{"compound": "orthorhombic Ti2CN", "space_group": "Pmmn, no. 59", "system": "(010) facet, 4.2 Å film", "method": "PBE", "density of states within about 0.2 eV of the Fermi level [states/eV per atom]": 0.405}
{"compound": "hcp Tc", "space_group": "P63/mmc", "system": "(10-10) surface, 11.8 Å film", "method": "r²SCAN", "density of states within about 0.2 eV of the Fermi level [states/eV per atom]": 0.916}